Calculated properties

stibnite Sb₂S₃, point defect Ge_{S}, Wyckoff position 4c, 3-fold coordinated by Sb, mean distance 2.75 Å, elemental reservoirs | rev-vdW-DF2 with HSE06 band edges (remark: not checked against measurements) | formation energy ΔEf with the Fermi level at the center of the bandgap: 1.51 eV | ground-state defect charge for EF − EV = Eg/2: 2 e
transition state in the aqueous oxidation of the Si-H bond of Si-H on the dimer of a nine-atom cage cut from Si(100) and capped with H (a cluster model of silicon) by peracetic acid, 3 further explicit waters, etchant at 1 mol/L, one-step oxidation; at this point: Si-O forms, H-O forms, Si-H breaks, O-O breaks and H transfer | B3LYP-D4/C-PCM | Si–H distance to the leaving group: 1.557 Å | unsigned wavenumber of the imaginary mode: 571 cm-1 | bond-forming Si–O distance: 1.814 Å | entering group–reaction centre–leaving group angle: 63 deg
gaseous NO3, name: the neutral radical of the nitrato ligand | binary-encounter-Bethe (BEB) theory on G0W0 levels//ωB97X-D3(BJ) (remark: not checked against measurements) | total electron impact ionisation cross-section at 15 eV: 0.182 Å² | total electron impact ionisation cross-section at 20 eV: 1.00 Å² | total electron impact ionisation cross-section at 30 eV: 2.74 Å² | total electron impact ionisation cross-section at 50 eV: 4.66 Å² | total electron impact ionisation cross-section at 70 eV: 5.44 Å² | total electron impact ionisation cross-section at 100 eV: 5.75 Å²
adsorbate-free GaP(110), etch step CF4(g) → CF3 (near the surface, with no covalent bond to it) + F (on 1 Ga) (CF4 breaking its C-F bond), lateral cell area of 1.25 nm² | rev-vdW-DF2//r2SCAN+rVV10 (remark: not checked against measurements; a spin crossing wasn't calculated) | barrier height measured from the adsorbed state: 1.93 eV | TS energy relative to separated reactants: 1.77 eV | overall barrier (largest rise from any state to a later one): 1.93 eV
(001) face of monoclinic HfO₂, reconstructed while bare and then modified by replacing O with 2 Br at 2.8 per nm², recoil ejection of HfBr from the surface, 15.04 eV recoil of HfBr as a whole along the outward surface normal, with 3 Hf-O and 1 Hf-Br bonds to the surface and Hf 2.47 Å below the highest atom, 1.06 nm² cell, 0 K, single trajectory | r2SCAN molecular dynamics (remark: may be off, as the trajectory didn't conserve energy well) | potential energy change at 16.01 fs: 1.44 eV | potential energy change at 32.74 fs: 3.97 eV | potential energy change at 53.48 fs: 6.02 eV | potential energy change at 76.13 fs: 7.67 eV | potential energy change at 106.55 fs: 9.32 eV | potential energy change at 145.48 fs: 10.59 eV
Mg-substituted 3C-SiC (F-43m) at a doping level of 3.0×10²¹ atoms/cm³ (6.25% of Si lattice positions), periodically repeated neutral dopants, lattice constants fixed at the undoped r2SCAN values, no SOC | HSE06 on r2SCAN geometries (remark: not checked against measurements) | computed undoped host band gap: 2.223 eV
Ir(100) with adsorbed CF₄ | detailed balance with unit sticking on rev-vdW-DF2 (remark: this method missed its lab check on binding energies) | log10 of the rate constant for desorption in s⁻¹ at 200 °C: 13.4 | log10 of the rate constant for desorption in s⁻¹ at 300 °C: 13.5 | log10 of the rate constant for desorption in s⁻¹ at 400 °C: 13.5
aqueous [Pt(NH3)2(OH)4], octahedral, singlet | ωB97M-V/SMD//B3LYP-D4 with 12 explicit outer waters | total IAO charge on the outer water molecules: -0.42 e
Hf–O bond cleavage in HfF₃-OHf(OH)₃ (a cluster model of HfO₂) by HF₂⁻ in aqueous solution, 3 extra explicit H2O, [etchant] = 1 M, incoming ligand coordinates to the metal first | ωB97M-V/C-PCM//B3LYP-D4 (remark: this method missed its lab check; includes the metal's uptake of water; the metal may hold too few waters; forms with a further bridge, which can be much lower, were left out) | free energy of the pre-reaction complex with respect to the isolated reactants at 25 °C: -152.2 kJ mol⁻¹ | free energy of TS1 (Hf–F formation with H transfer) relative to the isolated reactants at 25 °C: -125.8 kJ mol⁻¹ | Gibbs free energy of the first intermediate (bond intact, new non-water ligand on the metal) relative to the separated reactants at 25 °C: -238.2 kJ mol⁻¹ | G_rel of the second TS (H transfer and Hf–F bond formation, 25 °C, zero at the isolated reactants): -200.6 kJ mol⁻¹ | ΔG(IM2) relative to isolated reactants (bond unbroken, new metal-bound group other than H₂O, T = 25 °C): -270.8 kJ mol⁻¹ | free energy of the third transition state (Hf-O bond breaking) with respect to the isolated reactants at 25 °C: -213.7 kJ mol⁻¹
CoAl [Pm-3m], in compression along [100], other stresses relaxed | r²SCAN | initial modulus of elasticity: 281 GPa
amorphous Ga2O3, O atom (bonded to 3 Ga at 1.86 to 1.90 Å) (the higher in coupling of 2 such), defect-free, quenched sample 8 | r²SCAN (remark: such values missed their lab check; a learned potential made the glass) | C_Q(¹⁷O): 5.98 MHz | quadrupole asymmetry parameter η: 0.10
amorphous GaZnO_x (Ga/Zn = 5/1), Zn atom (bonded to 4 O; to 5 O without the defect; 3.60 Å from the defect) at an O vacancy with one H 2.0 Å away (charge -1; as H on metal; the missing O was bonded to 3 Ga; the metals nearest to the vacant site are Ga at 1.2 Å, Ga at 1.5 Å, Ga at 2.9 Å, Ga at 3.3 Å and Ga at 3.5 Å) | LAK on r2SCAN geometries (remark: such values missed their lab check; a learned potential made the glass; metals trap two of the electrons; includes a lasting rearrangement of the glass) | ⁶⁷Zn C_Q: 25.4 MHz
wurtzite AlN [P63mc], Ca on Al's site next to Zn on Al's site, charge 0, spin 1, about C1 symmetry, nucleus: Al with 4 N at 1.86 to 1.88 Å, 5.32 Å from the atom with the most spin | DD-PBE0 on HSE06 geometries (remark: the isotropic part lacks core polarization) | ²⁷Al isotropic hyperfine coupling constant: -12.3 MHz | axial part b of the aluminum-27 hyperfine interaction (A∥ = A_iso + 2b): 0.38 MHz
reaction in which H₂O₂ oxidises the Ge–Ge bond of the germanium model fragment Ge(OH)F₂-GeH₃ in an aqueous medium, extra explicit H2O: 3, etchant: 1 mol/L, reaction type: multistep oxidation | ωB97M-V/C-PCM//B3LYP-D4 (remark: this method missed its lab check) | free energy of the pre-reaction complex with respect to the isolated reactants at 25 °C: 35.2 kJ mol⁻¹ | ΔG(TS1) relative to reactants at infinite separation, Ge-O forms, Ge-Ge breaks, 2 H transfers, 25 °C: 62.3 kJ mol⁻¹ | Gibbs energy of the first intermediate relative to the separated reactants (with the bond broken and nothing in its place, 25 °C): 30.8 kJ/mol | G(INT2) − G(separated reactants) at 25 °C (bond cleaved, no new bond in its place): 17.5 kJ mol⁻¹ | Gibbs energy of the third transition state relative to the separated reactants (Ge-O forms, O-O breaks and 3 H transfers, 25 °C): 106.1 kJ/mol | Gibbs free energy of the product complex relative to the separated reactants at 25 °C: -346.6 kJ mol⁻¹
O vacancy near the SiO₂/polar-Al₀.₂₅Ga₀.₇₅N interfaces, 5.9 Å into the amorphous SiO2 from interface 1, the metal face, (0001), of Al0.25Ga0.75N against SiO2, total charge 0, reaction: among the atoms of Si-Si + H2, a step that breaks H-H and forms Si-H and Si-H | RPBE + transition-state theory with a kT/h prefactor (remark: one path at one site in one model; a more direct path may be much lower; may include a change elsewhere in the stack; the reactants have a lower arrangement; not checked against measurements) | log10 of the ZPE-corrected forward rate constant in s⁻¹ at 125 °C: -7.7 | log10 of the ZPE-corrected forward rate constant in s⁻¹ at 400 °C: 0.9
outward diffusion of H at the stepped Rh(211) surface, the most weakly bound atom of an adsorbed layer of 9.9 H atoms/nm² (7 per cell), with the others left on the surface, from its most stable site up to 2.15 Å deep to that on the surface, no tunneling | rev-vdW-DF2 + harmonic transition-state theory (remark: not checked against measurements; the saddle leads to a state with another adatom moved) | log10 of the rate coefficient in 1/s at 200 °C: 10.2 | log10 of the rate coefficient in 1/s at 300 °C: 10.7 | log10 of the rate coefficient in 1/s at 400 °C: 11.0
monoclinic ZrO2 [P21/c], Mn on Zr's site, charge 0, spin 3/2, about C1 symmetry, nucleus: O with 1 Mn at 1.93 Å and 2 Zr at 2.18 to 2.21 Å, 1.93 Å from the atom with the most spin | PBEsol on HSE06 geometries | a_iso(¹⁷O): 0.64 MHz | A_dip(¹⁷O) (A∥ = A_iso + 2A_dip): 3.85 MHz | e²qQ/h for ¹⁷O: -4.90 MHz | N↑ − N↓ in the atom's Voronoi cell: 0.043 electrons
SiICH₃* dissociation to SiCH₃* and I* on C54-phase TiSi₂(131) with mixed Si/Ti termination (indexed with a < b < c) | rev-vdW-DF2 (remark: not checked against measurements) | ΔE_rxn (species adsorbed separately): -0.92 eV
clean Ta(110), surface Ta atom (bonded to 10 Ta, and to Cl of the adsorbate; level with the adsorbate-free surface's top heavy atom; one of 6 alike) beside intact adsorbed HfCl4, at a coverage of 0.81/nm² | PBEsol ΔSCF on r2SCAN+rVV10 geometries (remark: its lab check passed, but had no case like this; partly dissociated, with a bond stretched by over 18%) | Ta 4f7/2 binding energy (referenced to the Fermi level, calibrated to one measured line): 22.09 eV | ΔBE(Ta 4f7/2) vs. the substrate peak: 0.52 eV
Si(100)-(2×1), with one H on each dimer atom, etch step (*Si)2(*SiH)SiI + HI(g) → (*Si)(*SiH)SiI2 + *SiH (HI breaking the Si-Si back bond), 1.18 nm² cell | HSE06-D3(BJ)//r2SCAN+rVV10 with a ωB97M-V cluster correction (remark: r2SCAN+rVV10 missed its lab check on barriers; a lower path may exist) | barrier height ΔE‡ above the adsorbed pre-reaction complex: 1.72 eV | barrier height relative to the separated reactants: 1.52 eV | back-reaction barrier: 0.47 eV | overall energy barrier (largest rise from any state to a later one): 1.72 eV
aqueous cleavage of the Si-P bond in Si(OH)₃-PH₂ (cluster model of phosphorus-doped silicon) by HF₂⁻, 1 M etchant, 3 more waters treated explicitly, associative channel | B3LYP-D4/C-PCM (remark: this method missed its lab check) | Gibbs free energy increase at 25 °C between the two points that define the ωB97M-V barrier: 52.7 kJ mol⁻¹
aqueous-phase hydrolytic cleavage of the Si–F bond of Si(OH)₃-F with H₃O⁺ as the acid, 1 M etchant, 6 more waters treated explicitly, associative channel | LC-ωPBE-D3(BJ)/SMD//B3LYP-D4 (remark: this method missed its lab check; probably too high, as the hydronium must stay beside the bond) | free energy of the pre-reaction complex with respect to the isolated reactants at 25 °C: 20.9 kJ mol⁻¹ | Gibbs free energy of the first transition state (Si-O bond formation) relative to the separated reactants at 25 °C: 53.0 kJ mol⁻¹ | Gibbs free energy of the first intermediate (adduct) relative to the separated reactants at 25 °C: 37.9 kJ mol⁻¹ | relative Gibbs energy of the adduct INT2 (25 °C, separated reactants as zero): 54.2 kJ mol⁻¹ | relative Gibbs energy of transition state 3 (Si-F cleavage and 2 H transfers, separated reactants = 0, 25 °C): 76.7 kJ mol⁻¹ | Gibbs free energy of the product complex relative to the separated reactants at 25 °C: 48.0 kJ mol⁻¹
α-CaF₂, (V_{Ca}–Hᵢ) defect complex, charge -1, C2v symmetry, local vibrational mode: the highest of 4, a bend or wag of H across its bonds to F and F | r²SCAN | fraction of the mode's kinetic energy localized on the defect's H atom: 0.97 | angular deviation from ⟨110⟩ of the motion of the hydrogen atom in the defect: 10 deg
amorphous InGaO_x (In/Ga = 1/2), O atom (bonded to 3 Ga; 2.65 Å from the defect) at interstitial H (charge -1; as H on metal; nearest metals Ga at 1.5 Å, Ga at 2.5 Å, Ga at 3.0 Å, Ga at 3.1 Å and Ga at 3.3 Å) | r²SCAN (remark: not checked against measurements; a learned potential made the glass; usually not the lowest form at this charge; without the cell's charged background, about 0.2 eV higher per unit of positive charge; with the core hole its sign may differ) | initial-state ΔBE(O 1s) vs. the O mean in the defect-free film: -0.13 eV | O 1s BE shift (initial state only, same atom, defective minus pristine): 0.08 eV
diamond(111):F, one F on each outermost C, etch step (*C)3CF + F(g) → (*C)2CF2 + *C• (F• breaking the C-C back bond), lateral cell area of 0.88 nm² | rev-vdW-DF2//r2SCAN+rVV10 (remark: r2SCAN+rVV10 missed its lab check on barriers; semilocal DFT tends to lower or remove radicals' barriers) | barrier height measured from the adsorbed state: 5.17 eV | TS energy relative to separated reactants: 5.02 eV
cubic Sc₂O₃, (Al_{Sc}–F_{O}) defect complex, most stable configuration of each charge state | r²SCAN (remark: not checked against measurements) | lowest principal elastic dipole moment at charge -1 and EF = Ev (positive sign: defect expands the lattice): -6.6 eV | P2 (principal elastic dipole components ordered P1 ≤ P2 ≤ P3, positive = expansive), q = -1, EF = E_VBM: -2.0 eV | largest elastic dipole eigenvalue at charge -1, Fermi energy at the valence-band maximum (positive if the lattice expands): -1.3 eV
4H-SiC [P6₃mc], (Be_{Si}–P_{C}) defect complex, most stable configuration of each charge state | DD-r2SCAN (remark: not checked against measurements) | (0/−1) level relative to the valence band maximum: 0.90 eV | linear pressure coefficient of ε(0/-1) − E_VBM: 9 meV/GPa | d(EC − ET)/dp, 0/-1 level: -6 meV/GPa
YCoGe2 [Cmcm] | PBEsol (remark: not checked against measurements) | electron-phonon interaction constant lambda: 0.396 | λtr (∥ a): 0.376 | electron–phonon transport coupling parameter λtr for current along b: 0.402 | transport electron-phonon coupling constant λtr along c: 0.387 | Allen-Dynes logarithmic average phonon frequency: 14.4 meV
CHOH on C₂H₅-precovered Ru(0001) (4.9 C₂H₅/nm²), simulation cell of 1.02 nm² in the surface plane | rev-vdW-DF2 (remark: this method missed its lab check on clean surfaces; the layer rearranges into a higher form than its reference, and a lower one may exist; an adsorbed state may be short-lived; the layer has a lower arrangement that the search missed; the search may have missed a lower arrangement of the layer) | formation energy (gas-phase references: CH₄, H₂O, H₂): 1.62 eV | shift in adsorption energy vs. the clean surface (positive if weaker): 0.47 eV
HF cleavage of the Si-O bond of Si(C₂H₅)(CH₃)₂-OSiH₃, a cluster model of a silylated oxide or low-k film, in water, reactants plus 3 explicit H2O, etchant conc. 1 M, direct non-adduct route | LC-ωPBE-D3(BJ)/SMD//B3LYP-D4 (remark: this method missed its lab check) | overall free-energy barrier ΔG‡ (25 °C, largest climb from the reactants or any earlier minimum): 109.3 kJ mol⁻¹ | log10 of the Eyring rate constant per bond (s⁻¹) at 25 °C and 1 M etchant: -6.4
clean Pd(111), I atom (bonded to 3 Pd of the surface; one of 2 alike) of reacted SiH2I2 (split into SiH (on Pd), H (on Pd) and 2 × I (on Pd)), at a coverage of 0.95/nm² | RPBE ΔSCF on r2SCAN+rVV10 geometries (remark: not checked against measurements; other products may be lower) | BE(I 3d5/2) + Φ(adsorbate-free surface) − BE(I 3d5/2, I bonded to Si in SiH₂I₂ gas): -2.18 eV
the aqueous cleavage of the Al-Sb bond of Al(OH)2(H2O)-SbH2 (a cluster model of AlSb) by acid hydrolysis with H3O⁺, 3 further explicit waters, etchant at 1 mol/L, hydrolysis | ωB97M-V/SMD//B3LYP-D4 (remark: this method missed its lab check; the change with temperature is unreliable; the metal has fewer neighbors than in many solids, so may react far more easily than its film; the metal may hold too few waters; ωB97M-V's barriers on metals are below measured ones) | overall free-energy barrier ΔG‡ (80 °C, largest climb from the reactants or any earlier minimum): 25.6 kJ mol⁻¹ | log10 of the Eyring rate constant per bond (s⁻¹) at 80 °C and 1 M etchant: 9.1 | overall free-energy barrier ΔG‡ (160 °C, largest climb from the reactants or any earlier minimum): 42.4 kJ mol⁻¹ | log10 of the Eyring rate constant per bond (s⁻¹) at 160 °C and 1 M etchant: 7.8